r2SCAN+U gives Tl2AgMoF6 [Fm-3m] (remark: the magnetic order is undecided) a net moment of 0.30 μB per atom.

r2SCAN predicts that NaBeN [P63/mmc] has a computed least direct gap of 1.62 eV.

r2SCAN gives KCoAs [P4/nmm] a largest atomic moment of 0.95 μB, a magnetisation of 0.00 T, a size of the spin polarisation at Fermi level of 0.0 % and a lead of parallel spins over the best other order of -24.9 meV per magnetic atom.

r2SCAN gives CrB2O4 [P2_1/c] a net moment of 0.00 μB per atom.

r2SCAN gives SrCaZr2O6 [Pmc2_1] a density of 5.03 g/cm³, an energy above competing phases of 9 meV/atom and a cohesive energy of 6.81 eV/atom.

r2SCAN gives Sr2LaOsO6 [P-1] a volume of 14.7 Å³ per atom.

r2SCAN+rVV10 gives CaHAsO4·2H2O [Cc] a computed band gap of 5.02 eV.

r2SCAN gives ZrCoAl [Cmcm] an energy of formation of -0.44 eV per atom.

r2SCAN+U predicts that Na2WTcO6 [P-1] has a largest atomic moment of 1.49 μB, a magnetisation of 0.00 T and a lead of parallel spins over the best other order of -157 meV per magnetic atom.

r2SCAN gives GdZnIn [P63mc] a largest atomic moment of 7.18 μB, a magnetisation of 0.00 T, a size of the spin polarisation at Fermi level of 0.0 % and a lead of parallel spins over the best other order of -21 meV per magnetic atom.

the RPA on formation and cohesion (on PBEsol's orbitals) gives YNiGe3 [Cmmm] a formation energy by the RPA of -0.61 eV per atom.

r2SCAN+U gives Bi2VO5 [Imm2] a computed band gap of 1.20 eV.